Calculated properties

Calculations on thermal ALD of W onto the (110) surface of W from W((CH3)3CN)2(N(CH3)2)2, an O2 step, and a final CH3OH step (doses: 10 Pa for 2 s then 100 Pa for 10 s then 100 Pa for 10 s, with 5 s purges) with a mean-field microkinetic model on rev-vdW-DF2 (worse than guessing on published processes) (remark: this model missed its lab check; the model has no sink for the precursor's carbon, so any that stays limits growth; saturation is unsure, as dense layers rebuild the surface; no growth of W; that may be false, as this functional puts deposition too far uphill) yield a net growth per cycle of tungsten at a deposition temperature of 100 °C of 0.00 atoms/nm², a net growth per cycle of tungsten at a deposition temperature of 200 °C of 0.00 atoms/nm², a net growth per cycle of tungsten at a deposition temperature of 300 °C of 0.00 atoms/nm² and a net growth per cycle of tungsten at a deposition temperature of 400 °C of 0.00 atoms/nm².